Simulation summary

Ag<sub>9</sub>Au<sub>5</sub> (P3m1, #156), Hg replacing Au (Hg<sub>Au</sub>) (site 4 of 5), dopant: Hg, 6.67%; GGA-PBEsol (remark: doubtful); D(E) averaged from about 0.4 eV below to about 0.4 eV above E<sub>F</sub>: 0.270 states/eV per atom
beta-Si3N4 (P63/m), (0001) surface, 7.3 Å film; r²SCAN (remark: doubtful: it includes the strain energy of another functional's geometry); γ<sub>surf</sub>: 3.0 J m-2 [experiment: Si3N4 (phase not stated): mean surface energy = 1.8 J/m² (clean powder surface)]
Nb<sub>6</sub>AsP<sub>5</sub> (010) surface (Imm2, #44), 5.0 Å slab; r²SCAN; D(E) averaged from about 0.2 eV below to about 0.2 eV above E<sub>F</sub>: 0.791 states/eV per atom
Fe5CoNi2 (Cmm2); r²SCAN; D(E) averaged from about 0.2 eV below to about 0.2 eV above E<sub>F</sub>: 0.635 states/eV per atom; near-E<sub>F</sub> spin polarization: -55.75 %; maximum spin magnetic moment on a single atom: 2.872 Bohr magnetons
CaSb<sub>2</sub> (010) surface (P2<sub>1</sub>/m, #11), 8.6 Å slab; GGA-PBE; electron work function: 3.8 eV
rock-salt BaSe, neutral interstitial Se (Se<sub>i</sub>), supercell of 32 atoms; GGA-PBEsol; maximum change in position of a host atom: 2.238 Å
AgInS<sub>2</sub> (P3m1, #156); GGA-PBEsol; unit-cell edge length a: 4.089 Å; cell parameter along the c axis: 6.661 Å
ordered In₀.₂₅Ga₀.₂₅Al₀.₅N (P1, #1); GGA-PBE; density ρ: 5.029 g/cc; average nearest-neighbor distance ⟨d<sub>NN</sub>⟩: 1.944 Å; unit-cell edge length a: 6.195 Å; b-axis lattice constant: 6.211 Å; cell parameter along the c axis: 6.523 Å; average distance from Ga to its 4 nearest neighbors: 1.982 Å
Ti3CN2 (P-3m1), (10-10) surface, 7.8 Å film; SevenNet-l3i5 (machine-learned potential); γ<sub>surf</sub>: 2.8 J m-2
In2Sn (C2/m), (010) surface, 5.0 Å film; GGA-PBE (remark: doubtful: it includes the strain energy of another functional's geometry); γ<sub>surf</sub>: 0.3 J m-2
Bi<sub>2</sub>Sb<sub>2</sub>SeTe<sub>5</sub> (Cm, #8); PBE+D3(BJ); unit-cell edge length a: 7.427 Å; b-axis lattice constant: 4.288 Å; cell parameter along the c axis: 19.94 Å
PtNiAl3 (P3m1); GGA-PBEsol; D(E) averaged from about 0.2 eV below to about 0.2 eV above E<sub>F</sub>: 0.216 states/eV per atom
Cd<sub>2</sub>SSe (110) surface (P4/mmm, #123), 8.3 Å slab; GGA-PBEsol; electron work function: 5.1 eV
K<sub>2</sub>S (Fm-3m, #225), As replacing S (As<sub>S</sub>), 1 in every 8 substituted; PET-OMat-S (machine-learned potential); ΔE<sub>sub</sub>: 2.8 eV
MgMnZn<sub>2</sub>Cl<sub>8</sub>, free-standing 2D crystal; GGA-PBEsol; maximum spin magnetic moment on a single atom: 4.416 Bohr magnetons
GaInO<sub>3</sub> (Cm, #8); GGA-PBEsol; average distance from In to its 4 nearest neighbors: 2.105 Å